| Formula | Symmetry | Case | Theory | Remark | Result | observed |
|---|---|---|---|---|---|---|
| Au1 In1 (110) surface | P4/mmm | film thickness 5.3 Å | PBE+rVV10L | - | workfunction 4.4 eV | - |
| CuAu-ordered InGaSb2 | - | - | r²SCAN | doubtful: the gap is so narrow that the bands may be crossed or inverted | theoretical electronic band gap 0.1 eV | Ga0.5In0.5Sb (alloy, F-43m): band gap = 0.34 eV |
| Sn4Si3Ge | Cm | - | PET-OMat-S (machine-learned potential) | - | longitudinal sound speed in the polycrystalline material 4.498 km/s; polycrystalline shear wave velocity 2.646 km/s; Debye temperature (elastic) 286.3 K | - |
| Cd1 I2 | - | sulfur substitutional on iodine in a sheet, biaxial strain ε_∥ = +1%, S doping level 12.5% | GGA-PBEsol | - | total spin magnetic moment of the cell 1 μ_B; largest atomic spin magnetic moment 0.334 μ_B | - |
| Ga5 In1 Te6 | Cm | - | MACE-MPA-0 (machine-learned potential) | doubtful: it includes the strain energy of another functional's geometry | E_f -0.4 eV per atom | - |
| ScZn3 | P63/mmc | - | GGA-PBEsol | - | near-Fermi-level density of states (DOS, window half-width ≈ 0.2 eV) 0.470 states/eV per atom | - |
| WAl2 | Cmmm | - | GGA-PBE | - | near-Fermi-level density of states (DOS, window half-width ≈ 0.2 eV) 0.573 states/eV per atom | - |
| SnGeSb4S3Te5 | Pm | - | rev-vdW-DF2 | - | calculated density 5.770 g/cm3; ⟨d_NN⟩ 2.808 angstrom; unit-cell edge length a 7.051 angstrom; b-axis length 4.149 angstrom; c-axis length 14.17 angstrom; lattice angle β of the conventional cell 101.3 degrees | - |